- Cs2NaLi2Br5 in P-1: r2SCAN average volume per atom 34 Å³/atom
- ScNiNS in P4/mmm, No. 123: PBEsol E_f -0.9 eV/atom
- PbFCl-type bismuth oxide bromide: evGW0@r2SCAN calculated bandgap energy 3.5 eV [measured: band gap = 2.7 eV (matlockite, approximate value)]
- platinum(II) sulfide in Fm-3m, No. 225: r2SCAN N(E) within ~0.2 eV of E_F 0.453 states/eV per atom, mean magnitude of the group velocity on the Fermi surface 11.12 10⁵ m/s, relative energy E_rel (reference: P42/mmc structure) 497.5 meV per atom
- PtIr2NiGe4 in Pm, No. 6: PET-OMat-S (machine-learned potential) bulk modulus B 148 GPa
- B2Al4Sb3As3 in P3m1, No. 156: r2SCAN E_f -0.1 eV/atom
- Rh2Ga2Ge in P-3m1: SG4 (remark: doubtful: the average over energy may be far from the value at the Fermi level itself, and can even change the other way) N(E) within ~0.2 eV of E_F 0.514 states/eV per atom
- Ni6InGaN in P4/nmm, No. 129: PET-OMat-S (machine-learned potential) bulk modulus B 169 GPa
- Sr2Cd2As3 in C2/m, No. 12: r2SCAN D_calc 5.582 g/cm^3, average nearest-neighbor distance 2.811 Å, lattice parameter a 16.60 Å, lattice parameter b 4.477 Å, cell length c 12.42 Å, β (conventional cell) 126.4 deg
- AgCrTe2 in Cm, No. 8: LAK (remark: not the ground state) magnetic moment 0.0 Bohr magnetons per atom
- ScRhPb in Pnma, No. 62: LDA (remark: doubtful: it includes the strain energy of another functional's geometry) E_f -0.5 eV/atom
- NbOF2 in P4/mmm, No. 123: PBEsol c13 28.87 GPa, c33 548.1 GPa, c44 27.59 GPa, Hill-averaged Poisson ratio 0.326, longitudinal wave velocity of the polycrystalline aggregate 7.536 km s⁻¹, shear sound speed (polycrystalline) 3.829 km s⁻¹